Simulation summary

According to DFT (LDA), LiCsSe in P4/nmm has a hole eff. mass (directional harmonic avg.) of 0.861 m₀, a shear modulus (VRH average) of 14.76 GPa, a VRH Young's modulus of 37.01 GPa, a C11 of 47.88 GPa and a C12 of 10.78 GPa. At the DFT-PBEsol level, Zn3PI3 in Pm shows a hole eff. mass (directional harmonic avg.) of 0.613 m₀, a shear modulus (VRH average) of 15.61 GPa, a VRH Young's modulus of 39.66 GPa, a VRH Poisson's ratio of 0.270 and a longitudinal sound velocity v_l (polycrystalline) of 3.154 km s⁻¹. At the DFT (r2SCAN) level, CaNa2Cl4 in Cmmm shows a hole eff. mass (directional harmonic avg.) of 2.195 m₀. At the hybrid DFT (HSE06) level, RhLiCs2Cl6 in P-3m1 (remark: doubtful) shows a hole eff. mass (directional harmonic avg.) of 2.994 m₀. At the WC level, NaSrSeCl in R3m (remark: doubtful) shows a hole eff. mass (directional harmonic avg.) of 1.013 m₀. At the DFT (LDA) level, InSbS4 in P2/m (remark: doubtful: the gap is so narrow that the bands may be inverted) shows a hole eff. mass (directional harmonic avg.) of 0.743 m₀. According to TASK, GaAlAsSb in Pmc21 has a hole eff. mass (directional harmonic avg.) of 0.224 m₀. At the r2SCAN+D3(BJ)-ATM level, ordered Na0.75Li1.25S in Pm (remark: doubtful) shows a hole eff. mass (directional harmonic avg.) of 1.165 m₀. According to DFT (r2SCAN), Ga2BaSeSTe2 in Ama2 (remark: doubtful) has a hole eff. mass (directional harmonic avg.) of 0.635 m₀. According to DFT-PBEsol, BaLi4Sb2 in R-3m has a hole eff. mass (directional harmonic avg.) of 0.319 m₀, a shear modulus (VRH average) of 24.48 GPa, a VRH Young's modulus of 58.17 GPa, a C11 of 73.37 GPa and a C12 of 12.90 GPa. At the DFT (LDA) level, PbInTlBr2I2 in Cm shows a hole eff. mass (directional harmonic avg.) of 1.024 m₀. At the DFT (r2SCAN) level, B3PAsSb in Cm shows a hole eff. mass (directional harmonic avg.) of 0.240 m₀, a shear modulus (VRH average) of 127.1 GPa, a VRH Young's modulus of 290.3 GPa, a VRH Poisson's ratio of 0.142 and a hardness (Vickers, empirical estimate) of 19.19 GPa. According to hybrid DFT (HSE06), Al6N5As in P31m (remark: doubtful) has a hole eff. mass (directional harmonic avg.) of 1.588 m₀. At the DFT-PBEsol level, ZrMg2SO3 in Cm (remark: doubtful) shows a hole eff. mass (directional harmonic avg.) of 0.728 m₀. At the DFT (r2SCAN) level, Y3LaSe6 in Fdd2 shows a hole eff. mass (directional harmonic avg.) of 0.628 m₀, a frequency of the highest optical mode at Γ in the computed cell of 228.4 cm-1 and a ΔH_mix relative to La2Se3 (Fddd) and Y2Se3 (Fddd) of 19.32 meV/atom. According to r2SCAN+D3(BJ)-ATM, CdAg2I4 in P-42m has a hole eff. mass (directional harmonic avg.) of 0.635 m₀. According to TASK, AuLuOS in Cmme (remark: doubtful) has a hole eff. mass (directional harmonic avg.) of 0.316 m₀. At the DFT-PBEsol level, Cs2AgI in R3m shows a hole eff. mass (directional harmonic avg.) of 2.656 m₀, a shear modulus (VRH average) of 3.16 GPa, a VRH Young's modulus of 8.37 GPa, a C11 of 10.13 GPa and a C12 of 6.01 GPa. According to DFT-PBEsol, Ga2AgNaS4 in I-4 (remark: doubtful) has a hole eff. mass (directional harmonic avg.) of 0.592 m₀. At the vdW-DF3-opt2 level, AgIn2BiI6 in R3 shows a hole eff. mass (directional harmonic avg.) of 0.986 m₀. At the DFT (r2SCAN) level, AuRb2F in R-3m shows a hole eff. mass (directional harmonic avg.) of 1.968 m₀. At the DFT-PBEsol level, Li4HF3 in Pm-3m shows a hole eff. mass (directional harmonic avg.) of 1.945 m₀, a shear modulus (VRH average) of 48.52 GPa, a VRH Young's modulus of 115.3 GPa, a C11 of 111.6 GPa and a C12 of 36.68 GPa. At the DFT (r2SCAN) level, ZnBe3SeTe3 in Pm shows a hole eff. mass (directional harmonic avg.) of 0.300 m₀. According to DFT-PBEsol, MgCsRbBr4 in I4mm (remark: doubtful) has a hole eff. mass (directional harmonic avg.) of 2.123 m₀. According to DFT (r2SCAN), MgZnGe2As4 in Pc has a hole eff. mass (directional harmonic avg.) of 0.176 m₀, a frequency of the highest optical mode at Γ in the computed cell of 307.2 cm-1 and a ΔH_mix relative to ZnGeAs2 (Pna21) and MgGeAs2 (Pna21) of 8.106 meV/atom. According to WC, HgHfS2 in P3m1 (remark: doubtful: the gap is so narrow that the bands may be inverted) has a hole eff. mass (directional harmonic avg.) of 0.712 m₀. According to DFT (r2SCAN), YIn5O9 in Cm has a hole eff. mass (directional harmonic avg.) of 1.309 m₀ and a frequency of the highest optical mode at Γ in the computed cell of 638.0 cm-1. According to DFT (r2SCAN), BiCdInBr5Cl in P1 has a hole eff. mass (directional harmonic avg.) of 0.727 m₀, a frequency of the highest optical mode at Γ in the computed cell of 192.9 cm-1 and a ΔH_mix relative to InCdBiCl6 (P312) and InCdBiBr6 (P312) of 0.153 meV/atom. At the DFT (r2SCAN) level, Bi2Mg4AsPO12 in Amm2 (remark: doubtful) shows a hole eff. mass (directional harmonic avg.) of 2.403 m₀. At the DFT-PBEsol level, VCu2AuSe4 in P-42m shows a hole eff. mass (directional harmonic avg.) of 0.464 m₀, a shear modulus (VRH average) of 20.72 GPa, a VRH Young's modulus of 52.90 GPa, a C11 of 74.85 GPa and a C12 of 19.75 GPa. According to WC, Ga2Sc3YN6 in P2/m has a hole eff. mass (directional harmonic avg.) of 0.290 m₀. At the DFT-PBEsol level, BiBaPO6 in P312 (remark: doubtful) shows a hole eff. mass (directional harmonic avg.) of 4.595 m₀.